Computed values

Task: estimate the HSE06@PBE result for a 2D slab of MoW2S6 in #8 (2L).
Answer: calculated direct band gap 2.295 eV

Task: estimate the HSE06@PBE result for the ordered Hf0.5Zr0.5O2 (110) surface in #88 (d_slab = 3.6 Å).
Answer: calculated direct band gap 5.671 eV